## amorphous multicomponent oxide with In, Ga and Zn cations in a mole ratio of 1:4:1, O atom (bonded to 1 In and 2 Ga; to 1 In, 2 Ga and 1 Zn without the defect; 3.48 Å from the defect) at interstitial H (charge +1; as a hydroxyl; nearest metals In at 2.4 Å, Ga at 2.5 Å, Ga at 2.6 Å, Ga at 2.8 Å and Ga at 3.0 Å)
HSE06 on r2SCAN geometries results
remark: such values missed their lab check; a learned potential made the glass
¹⁷O quadrupole coupling C_Q (eQV_zz/h): 5.63 MHz

## amorphous multicomponent oxide with In, Ga and Zn cations in a mole ratio of 4:2:3, O atom (bonded to 2 In and 2 Zn; 2.73 Å from the defect) at interstitial H (charge -1; as H on metal; nearest metals Zn at 1.6 Å, In at 1.9 Å, In at 2.4 Å, In at 3.1 Å and In at 3.2 Å)
r²SCAN results
remark: such values missed their lab check; a learned potential made the glass; usually not the lowest form at this charge; includes a lasting rearrangement of the glass
¹⁷O quadrupole coupling C_Q (eQV_zz/h): 2.91 MHz
quadrupole asymmetry parameter η: 0.84